Simulation summary

Formula & Case & Theory & Remark & Result \\
\hline
restructured form of amorphous SiO₂ with F & one impact of a neutral 35 eV Ar atom, normal incidence, aimed 0.1 Å from the highest Si atom, on a line passing 0.89 Å from an F 0.8 Å above the top and 0.10 Å from an Si 0.4 Å below the top, slab at 0 K & r2SCAN molecular dynamics & not checked against measurements; one trajectory, not a mean; a learned potential made the glass & number of the slab's bonds left broken (between the atoms that remain, after relaxing) 1; number of new bonds in the slab (between the atoms that remain, after relaxing) 2 \\
isolated graphene monolayer & one impact of a neutral 25 eV Xe atom, incident along the normal, aimed at a point 0.1 Å from the highest C atom, on a line that passes 0.10 Å from C at the top and 1.36 Å from C at the top, slab at 0 K & r2SCAN molecular dynamics & not checked against measurements; one trajectory, not a mean & number of the slab's bonds left broken 0.00 \\